Simulation summary

Formula, Symmetry, Functional, Formation energy [eV/atom]
CsAcPo2, R3m, HSEsol, -1.5
Ag3F13, P1, PBE, -0.7